| Formula | Method | Remark | Thermochemical onset at 0 K [eV] |
|---|---|---|---|
| dissociative ionization of gaseous V(NCO)₄ to V(NCO)₃⁺ + NCO + 2e⁻ by electron impact | B2GP-PLYP-D3(BJ)//ωB97X-D3(BJ) | not checked against measurements | 11.77 |
| the gas-phase dissociative electron attachment e⁻ + Mn(MeCp)(CO) → Mn(CO)⁻ + MeCp | CCSD(T)//ωB97X-D3(BJ) | not checked against measurements; spin-contaminated | 2.79 |